Simulation summary

Q: What does r²SCAN+rVV10 give for AsBa6Br3Rh2 (C2/m)?
A: The conduction-band effective mass at 5° from [101] is 0.83 mₑ, the me* along b is 2.4 mₑ and the conduction-band effective mass at 8° from [10−1] is 3.1 mₑ.

Task: estimate the r²SCAN+rVV10 result for boron nitride (Fmm2).
Answer: c-axis electron effective mass 0.22 mₑ, me* along b 0.73 mₑ and a-axis electron effective mass 2.2 mₑ